Computed values

Calculations on AuIn2Sb3 (Cm, no. 8) (P1-type ordering) with RPBE yield an electronic density of states near the Fermi level (within about 0.4 eV) of 0.473 states/eV per atom. Calculations on Nb8CN7 (P-3m1, no. 164) (under +1.5% shear between [1-100] and [0001]) with DFT-PBE yield an electronic density of states near the Fermi level (within about 0.4 eV) of 0.274 states/eV per atom, an E(ε) − E(0) of 1.378 meV atom⁻¹ and a σ_shear of 2.686 GPa. With DFT-PBEsol, we obtain for Sn2Cu3Ni3 (Pm, no. 6) (pressurized to 5 GPa) a cell parameter a of 4.551 Å, a unit cell dimension b of 4.219 Å, a c-axis lattice parameter of 5.274 Å, a D_calc of 9.907 g/cm^3, a nearest-neighbor distance averaged over all atoms of 2.540 Å and a shortest Sn–neighbor distance in the first coordination shell of 2.595 Å. Calculations on VLi2Se2 (P-4m2, no. 115) (under +6.75% shear between [001] and [100]) with DFT-HSE06 yield a magnetic moment per atom of 0.6 μB per atom. Calculations on CrTiHf2N4 (P2/m, no. 10) with MACE-MPA-0 (machine-learned potential) (remark: without LO-TO splitting) yield a highest optical phonon frequency at Γ of 495 1/cm. With DFT-PBE, we obtain for WTiO5 (Amm2, no. 38) (+2.4% (001) biaxial strain) a calculated bandgap of 0.0 eV. Calculations on GeSiO4 (C2, no. 5) (under uniaxial strain of -1.5% in the [001] direction, other dimensions fixed) with DFT (LDA) yield an electron effective mass of 0.61 m0. Calculations on an atomically thin sheet of C (+1.5% in-plane biaxial strain) with PET-OMat-S (machine-learned potential) yield an E(ε) − E(0) of 14.66 meV atom⁻¹ and an average in-plane stress (tensile positive) of 5.742 N/m.